DFT results

Formula  Case  Functional  Remark  Initial-state oxygen 1s core-electron binding energy minus its mean value in the film without defects [eV]  O 1s binding energy shift in the initial-state approximation, relative to the same atom without the defect [eV]
glassy InGaZnO₄  O atom (bonded to 1 In, 1 Ga and 2 Zn; 3.08 Å from the defect) at interstitial H (charge +1; as a hydroxyl; nearest metals Zn at 2.3 Å, Ga at 2.5 Å, Zn at 2.6 Å, Ga at 2.7 Å and Zn at 3.4 Å)  r2SCAN meta-GGA  not checked against measurements; a learned potential made the glass; without the cell's charged background, about 0.2 eV higher per unit of positive charge; with the core hole its sign may differ  0.14  0.13